Fr2BaCl4 (I4/mmm) / HISS / computed smallest direct gap 6.198 eV
Hg2Zn3S2Te3 (Imm2), -1% uniaxial strain along [100] / DFT-PBEsol / energy relative to the unstrained cell 0.495 meV/atom / uniaxial stress, positive in tension -0.598 GPa
Y3CuSnS7 (P63) / PET-MAD-S 1.6 (machine-learned potential) (remark: without LO-TO splitting) / highest zone-center phonon 384 cm-1
Sb3Al3N2As4 (P3m1) / DFT-PBEsol (remark: without LO-TO splitting) / highest zone-center phonon 599 cm-1
ThSi2-type YSi2 (I41/amd), -3% uniaxial strain along [100] / DFT-r2SCAN / lowest optical phonon at the zone centre (negative if imaginary) 101.6 cm⁻¹
LaScCu2Ga2 (P-3m1), at 3 GPa / DFT-r2SCAN / lattice constant a 4.268 Å / lattice constant c 7.094 Å / density 6.682 g/cm³ / mean distance to the nearest neighbour 2.652 Å / mean distance from the La site to its 14 nearest neighbours 3.320 Å
Rb4Al3GaSi2Ge2 (Imm2) / DFT-HSE06 / formation energy -0.09 eV/atom
Ca3Cu2Zn2P4 (P-3m1) / mBEEF (remark: doubtful: it includes the strain energy of another functional's geometry) / formation energy -0.85 eV/atom
α-GeSe (Pnma), -1% uniaxial strain along [010] / DFT (LDA) / energy relative to the unstrained cell 0.443 meV/atom / uniaxial stress, positive in tension -0.653 GPa
Sr3CaGa2 (P4/mmm) / WC / formation energy -0.32 eV/atom
SeF4 (P21) / vdW-DF-cx (remark: doubtful: it relaxed to a cell whose proportions differ from the given one's by over 8%; without LO-TO splitting) / highest zone-center phonon 645 cm-1
Rh2CdZn3 (Cmmm) / RPA@r2SCAN / formation energy -0.33 eV/atom
BeZnS2 (P3m1), -2% uniaxial strain along [1-100] / PBEsol0 / computed smallest direct gap 4.937 eV
Y2Rh3Ge (R-3m) / DFT-r2SCAN / formation energy -0.94 eV/atom
Na2HfWO6 (R-3) / DFT-PBEsol / formation energy -2.57 eV/atom
Ca2AuZn6 (P-3m1) / SOGGA (remark: doubtful) / density of states within about 0.2 eV of the Fermi level 0.436 states/eV per atom